{"compound": "amorphous In-Ga-O with In:Ga = 1:5", "system": "Ga atom (with a share of the trapped electrons; neighbours O at 1.88, 1.91 and 2.11 Å; nearest metal Ga at 2.44 Å; 1.47 Å from the defect) at an O vacancy (charge 0; the missing O was bonded to 3 Ga; nearest metals Ga at 1.5 Å, Ga at 1.8 Å, Ga at 2.1 Å, Ga at 3.2 Å and Ga at 3.5 Å)", "method": "LAK ΔSCF on r²SCAN geometries", "remark": "not checked against measurements; a learned potential made the glass", "Ga 2p binding energy relative to the average for gallium in the defect-free film [eV]": -0.39}
{"compound": "layer of atomic O on the Al/Rh-terminated RhAl(110) surface", "system": "5.3 oxygen atoms per square nanometer", "method": "r²SCAN+rVV10 on rescaled rev-vdW-DF2 geometries", "remark": "the same calculation in rev-vdW-DF2 missed its lab check on pure metals", "mean adsorption energy per O atom (O taken from gaseous H2O minus H2, negative if exothermic) [eV]": -0.81}
{"compound": "dissociation of adsorbed SiHI2 into adsorbed SiI2 and an adsorbed H atom on Si-terminated IrSi(011) (axes b < a < c)", "method": "harmonic transition-state theory on optB88-vdW//rev-vdW-DF2", "remark": "the same calculation in rev-vdW-DF2 missed its lab check on barriers", "lg(k_fwd/s⁻¹) at 200 °C": 8.6, "lg(k_fwd/s⁻¹) at 300 °C": 9.4, "lg(k_fwd/s⁻¹) at 400 °C": 10.0, "log10 of the site-normalized backward rate constant in s⁻¹ at unit coverages, 300 °C": 6.7}
{"compound": "H-terminated Si0.5Ge0.5(001)-(2×1), pseudomorphically strained to Si (−2.0%)", "system": "reaction Ge2H6(g) + H* → GeH3* + GeH4(g) (exchange with a surface group; the molecule's Ge atom gives one of its own H atoms to the leaving group, and takes the surface's) at a surface Si atom, 2.36 nm² surface cell", "method": "ωB97M-V//r²SCAN+rVV10 with a CCSD(T) cluster correction", "remark": "not checked against measurements; a lower path may exist; one random arrangement of the alloy", "activation energy from the adsorbed state [eV]": 1.96, "relative energy of the transition state (zero = separated reactants) [eV]": 1.48, "reverse barrier from the adsorbed products [eV]": 1.87, "max(Ej − Ei) over all states i and later states j of the reaction path, including the desorbed state [eV]": 1.96}
{"compound": "Si(001)-(2×1) with all other surface sites capped by H", "system": "reaction SiH3* + H* → SiH2* + H2(g) (elimination from an adsorbed fragment; the group's H leaves with the other site's H) at the two atoms of one dimer (Si-SiH3 and Si-H), 2.36 nm² surface cell", "method": "transition-state theory on RPBE//r²SCAN+rVV10", "remark": "not checked against measurements", "log10 k (k in s⁻¹) at 400 °C": -4.6, "log10 k (k in s⁻¹) at 600 °C": -0.1, "log10 k (k in s⁻¹) at 800 °C": 2.7, "log10 k (k in s⁻¹) at 1000 °C": 4.6}
{"compound": "CHCCH(ads) → CHC(ads) + CH(ads) on TaSi2(10-12) with Si termination", "method": "r²SCAN+rVV10//rev-vdW-DF2", "remark": "the same calculation in rev-vdW-DF2 missed its lab check; the surface itself rearranges", "reaction barrier measured from the adsorbed reactant [eV]": 1.20}
{"compound": "Y4PdGa12", "space_group": "Im-3m", "system": "cell and coordinates from the r²SCAN meta-GGA", "method": "LAK", "ballistic-limit conductance per cross-sectional area, current crossing the (001) plane [×10¹⁵ S/m²]": 0.284, "ballistic-limit conductance per cross-sectional area, current crossing the (110) plane [×10¹⁵ S/m²]": 0.284, "ballistic-limit conductance per cross-sectional area, current crossing the (111) plane [×10¹⁵ S/m²]": 0.289}
{"compound": "SiH2I2 on the (0001) face of hydroxylated hexagonal La2O3 with 10.0 OH/nm²", "system": "molecular adsorption, coverage 0.83 nm⁻²", "method": "RPBE-D3//r²SCAN+rVV10", "remark": "not checked against measurements; partly dissociated, with a bond stretched by over 18%; distant slab atoms move, so it may depend on the cell's size; one of several forms of this termination; the surface is metastable, as it has a lower form; at best metastable, as a reacted form is lower in r2SCAN+rVV10; a bond of the surface opens", "adsorption energy (negative if bound) [eV]": -1.24}
{"compound": "the reaction Al(C2H5)2(acac)* → Al(C2H5)(acac)* + C2H5* on Al-terminated RuAl(100)", "system": "acac: acetylacetonate", "method": "optB88-vdW//rev-vdW-DF2", "remark": "the same calculation in rev-vdW-DF2 missed its lab check", "reaction barrier measured from the adsorbed reactant [eV]": 0.57, "ETS − E(gas-phase reactant) [eV]": -2.34}
{"compound": "Hf2Si", "space_group": "I4/mcm", "system": "Hf on Si's site", "method": "RPBE + dilute-defect thermodynamics", "remark": "not checked against measurements", "effective formation energy at 300 °C in the stoichiometric crystal [eV]": 3.61, "E_f^eff (300 °C, 0.2 at.% excess Hf) [eV]": -0.01, "E_f^eff (300 °C, 0.2 at.% excess Si) [eV]": 6.06}
{"compound": "polar o-ZrO2 with 6.25% of the cations replaced by Sc and 1.56% of the O sites left vacant as compensation", "system": "(001) film, 0% biaxial strain, Zr30Sc2O63 SQS cell, homogeneous polarization switching via Pbcm with O crossing the cation planes", "method": "r²SCAN+rVV10", "transition-state cell volume normalized per cation site [Å3]": 33.19, "calculated VBM–CBM gap (at the transition state) [eV]": 3.69}
{"compound": "Zn(C2H5)2* → Zn(C2H5)* + C2H5* on Ir(111) precovered with 15.5 Zn atoms/nm²", "system": "surface cell area 1.03 nm²", "method": "harmonic transition-state theory on RPBE//rev-vdW-DF2", "remark": "may be too fast, as any rise to the separated fragments isn't counted; the reactant is unbound in this method, so this means little", "lg(k_fwd/s⁻¹) at 200 °C": 8.4, "lg(k_fwd/s⁻¹) at 300 °C": 9.0, "lg(k_fwd/s⁻¹) at 400 °C": 9.5}
{"compound": "β-Ga2O3 (C2/m) with Br on 5.56% of the O sites (3.2×10²¹ cm⁻³)", "system": "periodic array of neutral dopants, site beside 3 Ga (1 of them tetrahedral), at the undoped r2SCAN lattice, no spin-orbit coupling", "method": "LAK on r²SCAN geometries", "remark": "the same calculation in HSE06 missed its lab check; forms that distort the whole host were lower", "calculated doping-induced band gap change between the host-like band edges [eV]": -0.232}
{"compound": "elementary step *Al(N(CH3)2)2I → *Al(N(CH3)2)I + *N(CH3)2 over the Al-terminated Al3Ta (110) facet", "method": "optB88-vdW//rev-vdW-DF2", "remark": "the same calculation in rev-vdW-DF2 missed its lab check", "reaction barrier measured from the adsorbed reactant [eV]": 0.97, "ETS − E(gas-phase reactant) [eV]": -2.26}
{"compound": "an isolated pair of neutral Ca and Hf atoms", "system": "lowest electronic state found, head-on collision, by centre-of-mass energy", "method": "scalar-relativistic CCSD(T)", "remark": "not checked against measurements", "distance of closest approach r0 at E = 300 eV [Å]": 0.838, "distance of closest approach r0 at E = 1000 eV [Å]": 0.605}
{"compound": "wurtzite GaN with B on 8.33% of the cation sites", "system": "(0001) film at +2% biaxial strain, one quasi-random Ga44B4N48 cell", "method": "DFT-LDA", "remark": "not checked against measurements", "static dielectric tensor component ε11 = ε22 at constant strain (3 ∥ c)": 10.54, "κ33 (static, fixed strain)": 11.12}
{"compound": "(0001) surface of β-Si3N4 with 6.0 OH and 6.0 NH groups per square nanometre", "system": "reaction O-[C3H9Si]* + HfCl4 → O-HfCl3* + [C3H9Si]Cl at a full inhibitor layer of (dimethylamino)trimethylsilane (bound by SiMe3(NMe2) + H* → SiC3H9* + C2H7N; 2.0 per nm²), less one molecule per cell,, surface cell area 1.50 nm², p = 10 Pa", "method": "transition-state theory on r²SCAN+rVV10", "remark": "not checked against measurements; the slab has a lower form; with estimated vibrations", "log10(r_net / s⁻¹) per site at 150 °C, competing reactions neglected": -27.6, "log10(r_net / s⁻¹) per site at 250 °C, competing reactions neglected": -19.8, "log10(r_net / s⁻¹) per site at 350 °C, competing reactions neglected": -14.6}
{"compound": "amorphous In-Zn-O with In:Zn = 1:5", "system": "Zn atom (bonded to 4 O; 3.37 Å from the defect) at interstitial H (charge -1; as H on metal; nearest metals Zn at 1.6 Å, In at 2.1 Å, Zn at 2.6 Å, Zn at 3.2 Å and Zn at 3.2 Å)", "method": "r²SCAN", "remark": "not checked against measurements; a learned potential made the glass; usually not the lowest form at this charge; without the cell's charged background, about 0.2 eV higher per unit of positive charge; with the core hole its sign may differ", "initial-state Zn 1s core-level binding energy shift relative to the Zn average in the defect-free film [eV]": 0.20, "initial-state Zn 1s core-level binding energy shift relative to the same atom in the defect-free structure [eV]": -0.23}
{"compound": "the reaction CH3C(C)C(CH)CH3* → CH3C(C)C(C)CH3* + H* on Ru(0001)", "method": "optB88-vdW//rev-vdW-DF2", "remark": "not checked against measurements", "energy of reaction with all species adsorbed separately [eV]": -0.24}
{"compound": "oxygen vacancy near the a-HfO2/a-InGa3Zn2O8 interface", "system": "a-InGa3Zn2O8 side, 4.1 Å from interface 1, local coordination 1 Ga + 2 In, Fermi level at the valence band maximum of a-InGa3Zn2O8, O2 molecule reference", "method": "HISS", "remark": "one site in one model; not checked against measurements", "ΔEf, charge state +1 [eV]": 0.36, "ΔEf, charge state 0 [eV]": 3.77}
{"compound": "uncovered W(110) vs. NH2/NH-terminated amorphous Si3N4 (4.3 and 4.3 per nm² respectively)", "system": "initial uptake of bis(cyclopentadienyl)dihydridomolybdenum after the inhibitor bis(dimethylamino)dimethylsilane (100 Pa; a layer with a one-molecule gap in each cell wherever it stays), precursor partial pressure 10 Pa", "method": "transition-state theory on r²SCAN+rVV10 (no better than guessing on published processes)", "remark": "this method missed its lab check on sticking probabilities; first steps on ideal surfaces, not a film's selectivity; one patch of a glass that a learned potential made; the slab has a lower form; this approach missed its lab check on selectivity; uptake on W(110) may be too high", "log10 of the W(110)/Si3N4 uptake rate ratio at 150 °C": 21.8, "log10 of the W(110)/Si3N4 uptake rate ratio at 250 °C": 18.7, "log10 of the W(110)/Si3N4 uptake rate ratio at 350 °C": 16.6}
{"compound": "HfSi2", "space_group": "Cmcm", "system": "jump of one host Si atom into a neighboring Si vacancy, 2.39 Å jump with fractional vector 0, -0.11, -0.5, from the 4c Si site whose nearest neighbor is Si at 2.39 Å to an equivalent one", "method": "GGA-PBEsol", "remark": "not checked against measurements", "forward hop barrier [eV]": 0.34}
{"compound": "gaseous RhCl(CO)2", "system": "name: dicarbonylchlororhodium", "method": "ωB97M-V without VV10//ωB97X-D3(BJ)", "net dipole moment [D]": 3.25}
{"compound": "Co single atom on pristine GaSe monolayer, free-standing", "system": "transition state for permeation through the layer", "method": "r²SCAN+rVV10", "deformation energy of the sheet [eV]": 2.34}